| Compound | Theory | Work of separation [J m-2] | d_min (film–substrate) [angstrom] | Junction contact potential [eV] |
|---|---|---|---|---|
| hexagonal MoC(10-10)/fcc Al(100), fit 3 | r²SCAN+rVV10 | 3.38 | 1.93 | 1.15 |